Computed values

Q: What does ωB97X-V give for the exit-channel complex of the gas-phase MoF5 + Al(CH3)3 → Mo(CH3)F4 + Al(CH3)2F ligand exchange (calculated as a doublet)?
A: The r_F–Al (extra reactant–reactant bond) is 1.88 angstrom, the bond order (Mayer) of the additional F···Al bonding interaction between the reactants is 0.47, the sum of Hirshfeld charges on the atoms of the first reactant is -0.07 e and the net unpaired spin population on the atoms from the first reactant is 0.95.